a free-standing (001) film of 6 cation layers cut from antipolar orthorhombic (Pbca) Hf0.5Zr0.5O2, indexed on a 10.0 × 5.2 × 5.1 Å cell, Hf and Zr in alternate planes, bare, doped with 2 N for O and 1 O vacancy per 53 Å² cell, dopants in the middle layers / r2SCAN+rVV10 (remark: not checked against measurements; the doped film is only metastable; includes a lasting rearrangement of the host; the k-mesh can miss a band edge) / ionisation energy (face with the higher vacuum level): 7.09 eV / ionisation energy (face with the lower vacuum level): 6.61 eV / electron affinity (face with the higher vacuum level): 3.51 eV / electron affinity (face with the lower vacuum level): 3.03 eV / calculated band gap (counting any surface states): 3.57 eV
slab model of the orthorhombic Pca21 ZrO2 (001) surface (free-standing, 6 cation layers), polarization along c, 1×2 surface cell, positive and negative polar surfaces bearing 2 OH⁻ and 2 H⁺ respectively, Zn-doped (1 on Zr sites, with 1 O vacancy, per 53 Å² cell), dopants in the surface cation layer on the negative side / one-shot HSE06 on r2SCAN+rVV10 orbitals and geometries (remark: not checked against measurements; sensitive to the arrangement of H; the k-mesh can miss a band edge) / ionisation energy (polarization's positive face): 7.38 eV / ionisation energy (polarization's negative face): 7.37 eV / electron affinity (polarization's positive face): 2.23 eV / electron affinity (polarization's negative face): 2.22 eV / calculated band gap (counting any surface states): 5.15 eV
freestanding (100)-oriented film of SnO2 in the α-PbO2 structure (Pbcn, 3 cation layers thick), indices defined for lattice constants 4.7, 5.7, 5.2 Å, nothing adsorbed / one-shot HSE06 on r2SCAN+rVV10 orbitals and geometries (remark: not checked against measurements; the k-mesh can miss a band edge) / ionisation energy (mean of both faces): 9.13 eV / electron affinity (mean of both faces): 6.23 eV / calculated band gap (counting any surface states): 2.90 eV
a free-standing (111) film of 6 cation layers cut from polar orthorhombic (Pca21) ZrO2, polar axis c, 1×2 cell, with 2 × (OH⁻ added on the positive face and H⁺ added on the negative face), doped with 2 Al for Zr and 1 O vacancy per 92 Å² cell, dopants in the outermost cation layer at the polarization's negative face / one-shot HSE06 on r2SCAN+rVV10 orbitals and geometries (remark: not checked against measurements; includes a lasting rearrangement of the host; sensitive to the arrangement of H; the k-mesh can miss a band edge) / ionisation energy (polarization's positive face): 7.25 eV / ionisation energy (polarization's negative face): 7.11 eV / electron affinity (polarization's positive face): 1.87 eV / electron affinity (polarization's negative face): 1.74 eV / calculated band gap (counting any surface states): 5.37 eV
free-standing (001) slab of monoclinic (P21/c) ZrO2 with 6 cation layers, 2×1 in-plane supercell, bare slab, 1 Ba replacing Zr plus 1 O vacancy in a 54 Å² cell, dopants in the topmost cation layer / r2SCAN+rVV10 (remark: not checked against measurements; the k-mesh can miss a band edge) / ionisation energy (face near the dopants): 5.74 eV / ionisation energy (far face): 7.98 eV / electron affinity (face near the dopants): 1.98 eV / electron affinity (far face): 4.21 eV / calculated band gap (counting any surface states): 3.77 eV
free-standing (100) slab of antipolar orthorhombic (Pbca) HfO2 with 6 cation layers, indices for (a, b, c) = (10.0, 5.2, 5.0) Å, 2 NH3(ads) per 26 Å² on each side / one-shot HSE06 on r2SCAN+rVV10 orbitals and geometries (remark: this method missed its lab check; sensitive to the arrangement of H; the k-mesh can miss a band edge) / ionisation energy (from the bulk band edge, mean of both faces): 5.39 eV
a free-standing (100) film of 6 cation layers cut from polar orthorhombic (Pca21) Hf0.5Zr0.5O2, polar axis c, Hf and Zr in alternate planes, 1×2 cell, bare, doped with 1 La for Hf and 1 F for O per 51 Å² cell, dopants in the second cation layer at the face with the lower vacuum level before doping / r2SCAN+rVV10 (remark: not checked against measurements; the k-mesh can miss a band edge) / ionisation energy (face with the higher vacuum level before doping): 7.58 eV / ionisation energy (face with the lower vacuum level before doping): 7.98 eV / electron affinity (face with the higher vacuum level before doping): 3.44 eV / electron affinity (face with the lower vacuum level before doping): 3.83 eV / calculated band gap (counting any surface states): 4.15 eV
free-standing (-111) slab of monoclinic (P21/c) ZrO2 with 6 cation layers, clean film with 2 Nd on the Zr sublattice and 1 O vacancy per cell (A = 44 Å²), Nd in the cation layer nearest the vacuum / r2SCAN+rVV10 (remark: not checked against measurements; the k-mesh can miss a band edge; 4f levels left out) / ionisation energy (face near the dopants): 5.56 eV / ionisation energy (far face): 6.85 eV / electron affinity (face near the dopants): 1.67 eV / electron affinity (far face): 2.96 eV / calculated band gap (counting any surface states): 3.89 eV
slab model of the tetragonal Hf0.5Zr0.5O2 (101) surface (P42/nmc, free-standing, 6 cation layers), indexed on a 3.6 × 3.6 × 5.2 Å cell, Hf and Zr in alternate planes, with 2 H2O taken up on each face, doped with 1 Ge for Hf per 45 Å² cell, dopants in the middle layers / one-shot HSE06 on r2SCAN+rVV10 orbitals and geometries (remark: not checked against measurements; sensitive to the arrangement of H; the k-mesh can miss a band edge) / ionisation energy (face with the higher vacuum level before doping): 7.66 eV / ionisation energy (face with the lower vacuum level before doping): 7.45 eV / electron affinity (face with the higher vacuum level before doping): 1.94 eV / electron affinity (face with the lower vacuum level before doping): 1.73 eV / calculated band gap (counting any surface states): 5.72 eV
a free-standing (001) film of 6 cation layers cut from α-PbO2-type (Pbcn) TiO2, indexed on a 4.5 × 5.5 × 4.9 Å cell, 2×1 cell, with 3 H2O taken up on each face per 50 Å² cell / one-shot HSE06 on r2SCAN+rVV10 orbitals and geometries (remark: not checked against measurements; sensitive to the arrangement of H; the k-mesh can miss a band edge) / ionisation energy (mean of both faces): 7.26 eV
freestanding (110)-oriented film of GeO2 in the α-PbO2 structure (Pbcn, 4 cation layers thick), indices for (a, b, c) = (4.3, 5.3, 4.8) Å, 2 H2O(ads) per 33 Å² on each side / r2SCAN+rVV10 (remark: not checked against measurements; sensitive to the arrangement of H; the k-mesh can miss a band edge) / ionisation energy (mean of both faces): 7.90 eV / electron affinity (mean of both faces): 4.55 eV / calculated band gap (counting any surface states): 3.35 eV
slab model of the orthorhombic Pca21 ZrO2 (001) surface (free-standing, 6 cation layers), polar axis along c, 1×2 supercell, positive face with 2 added OH⁻ and negative face with 2 added H⁺, 1 substitutional Ta on Zr and 1 substitutional N on O per 53 Å² cell, dopants in the middle layers / r2SCAN+rVV10 (remark: not checked against measurements; sensitive to the arrangement of H; the k-mesh can miss a band edge) / ionisation energy (polarization's positive face): 6.35 eV / ionisation energy (polarization's negative face): 5.52 eV / electron affinity (polarization's positive face): 2.66 eV / electron affinity (polarization's negative face): 1.83 eV / calculated band gap (counting any surface states): 3.69 eV